Simulation summary

## cesium hexafluorohafnate (Cs₂HfF₆) (space group P3̄m1, trigonal), hydrogen at an interstitial site (Hᵢ), Δμ at the growth limit of lowest defect ΔHf
r²SCAN with HSE06 band edges results
defect formation energy at the valence band maximum (q = +1): -3.81 eV
defect formation energy at the valence band maximum (q = 0): 3.34 eV
defect formation energy at the valence band maximum (q = -1): 8.72 eV